- Li<sub>2</sub>Mg<sub>22</sub>N<sub>7</sub>F<sub>25</sub> in Pmm2, orthorhombic: r2SCAN+rVV10 hole polaron level above the VBM 2.78 eV, self-trapping energy E<sub>ST</sub> of a hole 1.26 eV
- N<sub>2</sub>O in Pnma, orthorhombic: r2SCAN+rVV10 hole polaron level above the VBM 0.50 eV, self-trapping energy E<sub>ST</sub> of a hole 0.12 eV
- Ba<sub>3</sub>W<sub>2</sub>O<sub>9</sub> in R-3c, rhombohedral: r²SCAN hole polaron level above the VBM 2.22 eV, self-trapping energy E<sub>ST</sub> of a hole 0.82 eV
- ZrTa<sub>2</sub>O<sub>7</sub> in Pnna, orthorhombic: r²SCAN hole polaron level above the VBM 1.70 eV, self-trapping energy E<sub>ST</sub> of a hole 0.52 eV
- AgTaF<sub>6</sub> in P4<sub>2</sub>/mcm, tetragonal: r²SCAN hole polaron level above the VBM 2.71 eV, self-trapping energy E<sub>ST</sub> of a hole 1.30 eV
- BaNb2O6 in P4: r²SCAN hole polaron level above the VBM 2.20 eV, self-trapping energy E<sub>ST</sub> of a hole 0.77 eV
- alpha-NaAlO<sub>2</sub>: r²SCAN hole polaron level above the VBM 2.19 eV, self-trapping energy E<sub>ST</sub> of a hole 0.77 eV
- Sr<sub>7</sub>Zr(BO<sub>3</sub>)<sub>6</sub> in R-3, rhombohedral: r²SCAN hole polaron level above the VBM 2.47 eV, self-trapping energy E<sub>ST</sub> of a hole 1.04 eV
- LaDyO2Cl2 in P21/m: r2SCAN+rVV10 hole polaron level above the VBM 1.95 eV, self-trapping energy E<sub>ST</sub> of a hole 0.67 eV, hole polaron hopping barrier 0.19 eV
- TlIn2F7 in Imm2: r2SCAN+rVV10 hole polaron level above the VBM 2.92 eV, self-trapping energy E<sub>ST</sub> of a hole 1.44 eV
- CaSn3F12 in P21: r²SCAN hole polaron level above the VBM 3.08 eV, self-trapping energy E<sub>ST</sub> of a hole 1.54 eV
- Na<sub>12</sub>V<sub>4</sub>O<sub>15</sub>(O<sub>2</sub>) in P1, triclinic: r²SCAN hole polaron level above the VBM 2.49 eV, self-trapping energy E<sub>ST</sub> of a hole 1.24 eV
- YBiO<sub>4</sub> in P2/c, monoclinic: r²SCAN hole polaron level above the VBM 0.97 eV, self-trapping energy E<sub>ST</sub> of a hole 0.31 eV
- Mg<sub>2</sub>V<sub>2</sub>O<sub>7</sub> in P-1, triclinic: r²SCAN hole polaron level above the VBM 1.90 eV, self-trapping energy E<sub>ST</sub> of a hole 0.73 eV, O-centered hole polaron level depth 1.90 eV
- Ca<sub>7</sub>Pb<sub>2</sub>Ge<sub>7</sub>F<sub>48</sub> in R3, rhombohedral: r²SCAN hole polaron level above the VBM 4.53 eV, self-trapping energy E<sub>ST</sub> of a hole 2.15 eV
- InAsS<sub>4</sub> in I-4, tetragonal: r2SCAN+rVV10 hole polaron level above the VBM 0.52 eV, self-trapping energy E<sub>ST</sub> of a hole 0.03 eV